| Formula | Space group | Case | Functional | Remark | Calculated E_gap [eV] |
|---|---|---|---|---|---|
| Co4NiCu2 | C2/m | - | PBEsol+DMFT | - | 0.00 |
| LaCo2 | P6/mmm | (11-20) surface, 7.8 Å film | HSE06 | - | 0.00 |
| IrAsTe | - | thin film exposing the (010) face, ~12 Å thick, outermost Te replaced by S | r²SCAN | - | 1.03 |
| Co2Pt2NiAl | P4mm | - | r²SCAN | - | 0.00 |
| Li4Ti4Pt4Al3Ga | I4mm | - | HSE06 | - | 0.00 |
| V2WRh | P4/mmm | (110) surface, 8.6 Å film | HISS+SOC | - | 0.00 |
| InSb3S6 | Cmc21 | sheet, 1 layer | HSE06+D3 | - | 2.26 |
| Ca2MgO3 | Immm | (001) surface plane, t_film = 9.8 Å | HSE06 | - | 3.10 |
| Rb2AsOF5 | I4mm | (100) surface plane, t_film = 5.9 Å | PBEsol+D3(BJ) | - | 3.87 |
| V4Rh | C2/m | (001) surface plane, t_film = 15.7 Å | HSE06 | - | 0.00 |
| Ag2FeSnSe4 | Pmn21 | - | PBEsol | not the ground state | 0.00 |
| Fr2AgAuCl6 | I4/mmm | - | SCAN+rVV10 | - | 1.28 |